## zincblende CdTe, In at the Cd position
r²SCAN+rVV10 results
Bader charge of the In atom (defect charge +1): 0.87 e

## amorphous oxide of Ga and Zn in the atomic ratio 5:1, Ga atom (bonded to 5 O at 1.83 to 2.05 Å) (the lower in coupling of 2 such), quenched sample no. 8, free of defects
r²SCAN with semicore states results
remark: such values missed their lab check; a learned potential made the glass
quadrupole coupling C_Q of ⁷¹Ga: -20.9 MHz

## F diffusion into the Cu(111) surface, initial state: most stable surface site, final state: most stable subsurface site down to 2.15 Å, moving atom: the most weakly adsorbed of 3 F per cell (5.9 nm⁻²), others remain adsorbed
r²SCAN+rVV10 on rescaled rev-vdW-DF2 geometries results
remark: not checked against measurements; a lower route may have been missed; the saddle leads to a state with another adatom moved
overall barrier (without zero-point energy): 2.54 eV

## bare cubic TaN(100), distorted, Ga atom (bonded to 3 C, and to N of the surface) of intact adsorbed GaMe3, coverage 0.65 per nm²
RPBE ΔSCF on r²SCAN+rVV10 geometries results
remark: not checked against measurements; the thin slab distorts; the surface is metastable, as it has a lower form; the slab is probably too thin, so it may be 0.4 eV off
core-level Ga 2p3/2 binding-energy shift (relative to Ga bonded to 3 C in gaseous GaMe3, after adding the adsorbate-free surface's work function): -2.26 eV

## a Ga vacancy near the interface of Al2O3 on Ga-terminated GaAs(001), 0.1 Å into the GaAs from interface 1, the upper cation-terminated (001) face of GaAs against Al2O3, at a site bonded to 2 As + 3 O
HSE06 results
remark: one site in one model; a metastable level; includes a wider rearrangement of the stack; the defect moves or rebonds away from this site; not converged with the cell's size; this method missed its lab check; includes rebonding
mass-weighted displacement ΔQ between the charge states (+1/0): 28.6 amu^½ Å

## α-quartz SiO2(10-10) with 7.6 vicinal silanols per nm², reaction O-H* + Si2Cl6 → O-Si(SiCl3)Cl2* + HCl (first ligand exchange; SiCl3 = trichlorosilyl), A_cell = 1.31 nm²
transition-state theory on HSE06-D3(BJ)//r²SCAN+rVV10 with a ωB97M-V cluster correction results
remark: r2SCAN+rVV10 missed its lab check on barriers
log10 of the rate constant of crossing the barrier in s⁻¹ (from the adsorbed state, 300 °C): 6.0
log10 of the rate constant of crossing the barrier in s⁻¹ (from the adsorbed state, 400 °C): 6.8

## GaInO4Zn, primary O recoil, layered, Ga/Zn-ordered structure, axes b < a < c, bonded to 2 Ga and 2 Zn, 182-atom cell at 0 K, kicked about 3° off the line of one of its bonds, towards that neighbour, 3° from pointing at a bonded neighbour, 82° from the c axis, on a line that passes 0.1 Å from the Ga atom 1.9 Å ahead
r²SCAN molecular dynamics results
farthest excursion of the struck atom (after a recoil of 11.9 eV): 1.91 Å
farthest excursion of the struck atom (after a recoil of 14.3 eV): 2.12 Å
farthest excursion of the struck atom (after a recoil of 17.2 eV): 2.33 Å
farthest excursion of the struck atom (after a recoil of 20.6 eV): 2.52 Å
farthest excursion of the struck atom (after a recoil of 24.8 eV): 2.73 Å
farthest excursion of the struck atom (after a recoil of 29.7 eV): 2.98 Å

## amorphous In-Ga-Zn oxide (In:Ga:Zn = 1:2:1), O atom (bonded to 1 In, 1 Ga and 1 Zn; to 2 In, 1 Ga and 1 Zn without the defect; 2.78 Å from the defect) at interstitial H (charge -1; as H on metal; nearest metals Zn at 1.6 Å, Ga at 1.8 Å, Ga at 2.6 Å, Ga at 3.2 Å and In at 3.2 Å)
r²SCAN results
remark: not checked against measurements; a learned potential made the glass; usually not the lowest form at this charge; includes a lasting rearrangement of the glass; without the cell's charged background, about 0.2 eV higher per unit of positive charge; with the core hole its sign may differ
initial-state O 1s binding-energy shift (relative to its element's mean in the defect-free film): -0.39 eV
initial-state O 1s binding-energy shift (relative to the same atom without the defect): -0.25 eV

## TiSi2O6 with an amorphous structure, reaction Si-O + H2O → Si-OH + H-O of one molecule with one Si-O bond, in the product formed at one bond taken as typical, 1.61 Å long, attacked Si 4-fold coordinated by O, leaving O attached to 1 Si and 1 Ti at 139° from the bond
r²SCAN+rVV10 results
remark: a learned potential made the glass; other bonds change too; the attacked bond doesn't fully break
Bader charge of the attacked Si: 3.27 e
Bader charge of the leaving O: -1.39 e
Bader charge of the molecule's O: -1.36 e
Bader charge of the transferred H: 0.66 e

## amorphous oxide with a metal composition of In:Ga:Zn = 2:1:2, Zn atom (bonded to 4 O; 3.67 Å from the defect) at interstitial H (charge -1; as H on metal; nearest metals Zn at 1.7 Å, Ga at 2.0 Å, Zn at 2.0 Å, Ga at 3.1 Å and Zn at 3.2 Å)
r²SCAN results
remark: not checked against measurements; a learned potential made the glass; usually not the lowest form at this charge; without the cell's charged background, about 0.2 eV higher per unit of positive charge; with the core hole its sign may differ
initial-state Zn 1s binding-energy shift (relative to its element's mean in the defect-free film): 0.23 eV
initial-state Zn 1s binding-energy shift (relative to the same atom without the defect): 0.07 eV

## bare (110)-oriented RuO2 surface, ordered monolayer of the amine C6H7N (R-NH2 → RNH2*, R = phenyl), 2.55 molecules per square nanometre, with 1 in the computational cell
rev-vdW-DF2 results
remark: not checked against measurements; r2SCAN+rVV10's magnetism here may be an artefact
work function of the uncoated surface: 5.68 eV

## the reaction Ru(acac)2(CO)2* → Ru(acac)(CO)2* + acac* on Ru(0001) precovered with 5.0 O per nm², 1.59 nm² cell, acac: acetylacetonate
harmonic transition-state theory on optB88-vdW//rev-vdW-DF2 results
remark: the same calculation in rev-vdW-DF2 missed its lab check on clean surfaces' barriers; a lower path may have been missed; DFT didn't follow the whole path; may be too fast, as any rise to the separated fragments isn't counted
log10 of the forward rate constant in s⁻¹ (200 °C): 6.3
log10 of the forward rate constant in s⁻¹ (300 °C): 7.5
log10 of the forward rate constant in s⁻¹ (400 °C): 8.4

## adsorbed Al(CH3CH(CH2)CH3)2[MeC(NMe)2] on the aluminum/cobalt-terminated (110) surface of CoAl, Me-amd: N,N'-dimethylacetamidinate
rev-vdW-DF2 results
remark: this method missed its lab check on binding energies; the program warned about an electronic state
harmonic free energy of adsorption at 10 Pa (300 °C): -0.10 eV
harmonic free energy of adsorption at 10 Pa (400 °C): 0.25 eV

## bare Co(0001), ordered monolayer of the carboxylic acid C12H24O3 (R-COOH → RCOO* + ½ H2, R = 11-hydroxyundecyl), 4.76 molecules per nm², 1 per cell
rev-vdW-DF2 results
remark: this kind of calculation missed its lab check
monolayer thickness (from the uncoated surface's top atom to the molecules', not counting H): 15.1 Å

## amorphous oxide of In and Zn in the atomic ratio 2:1, O atom (bonded to 1 In and 3 Zn; 3.18 Å from the defect) at interstitial H (charge -1; as a hydroxyl; nearest metals Zn at 2.4 Å, In at 2.8 Å, In at 2.9 Å, In at 3.0 Å and In at 3.1 Å)
r²SCAN results
remark: such values missed their lab check; a learned potential made the glass; metals trap two of the electrons, and in HSE06 such forms are almost never as stable as charge +1
quadrupole coupling C_Q of ¹⁷O: 1.98 MHz
field-gradient asymmetry η: 0.59

## amorphous oxide of Ga and Zn in the atomic ratio 2:1, Ga atom (with a share of the trapped electrons; neighbours O at 1.89, 1.91 and 1.97 Å; nearest metal Ga at 2.53 Å; 3.12 Å from the defect) at an O vacancy holding one H (charge -1; as H on metal; the missing O was bonded to 2 Ga and 1 Zn; nearest metals Ga at 1.8 Å, Ga at 1.9 Å, Ga at 3.1 Å, Ga at 3.1 Å and Zn at 3.3 Å)
LAK ΔSCF on r²SCAN geometries results
remark: not checked against measurements; a learned potential made the glass; metals trap two of the electrons; without the cell's charged background, about 0.2 eV higher per unit of positive charge
core-level Ga 2p binding-energy shift (relative to its element's mean in the defect-free film): -0.37 eV